DFT results

formula; system; functional; isotropic hyperfine parameter A_iso of ¹⁴N [MHz]; ¹⁴N anisotropic hyperfine constant b (A∥ = a + 2b) [MHz]; quadrupolar coupling constant CQ for nitrogen-14 [MHz]; atomic spin population (Voronoi partitioning) [electrons]
β-trisilicon tetranitride; substitutional C on the Si site adjacent to a N vacancy (CSi–VN), charge -2, spin 1/2, on the N site with 3 Si at a mean 1.74 Å, about C1 symmetry, nucleus: N with 1 C at 1.47 Å and 2 Si at 1.74 to 1.76 Å, 1.47 Å from the atom with the most spin; PBEsol on HSE06 geometries; -3.83; 2.91; -2.88; 0.065